rev-vdW-DF2 run on MgGeO3 (P21/m, #11), at 4 GPa (remark: doubtful) finished: hole mass (harmonic mean over directions) = 4.700 m_e
DFT (PBEsol) run on CsRbRhCl4Br2 (I-4m2, #119) finished: elastic constant C13 = 10.47 GPa, elastic constant C33 = 15.86 GPa, elastic constant C44 = 8.44 GPa, largest spin moment on one atom = 0.523 μB, Poisson's ratio (Hill average) = 0.301, longitudinal speed of sound in a polycrystal = 2.294 km/s